First-principles data

formula  case  theory  remark  result
perovskite cell of 8 SrTiO₃ units with 4 of its strontium atoms replaced by barium  one quasi-random cell, (001) film at +1% biaxial strain, space group Ama2, pseudocubic axes a ≤ b  PBEsol  not checked against measurements; for one orientation of the dopants; omits the quantum motion that keeps real SrTiO3 non-polar; includes local shifts around the defects  average a-axis polar displacement of titanium atoms 0.113 Å; avg. Ti polar shift ∥ b 0.113 Å; mean Ti polar displacement along the c axis 0.000 Å
reaction Ru(hfac)2* + O* → Ru(hfac)* + CF3C(O)2CHC(CF3)O* on Ru(0001)  hfac: hexafluoroacetylacetonate  RPBE//rev-vdW-DF2  close to its periodic image, so may depend on the cell's size; only an estimate, as no saddle converged  activation energy relative to the separately adsorbed reactants 2.55 eV